First-principles data

r2SCAN run on LiAgPb2Te2F2 [P-4m2, No. 115] finished: energy of mixing from AgPbTeF and LiPbTeF in the P4/nmm structure = -2.788 meV/atom
HSE06 run on LiAg3Pb4Te4F4 [I-42m] finished: energy of mixing from AgPbTeF and LiPbTeF in the P4/nmm structure = -2.799 meV/atom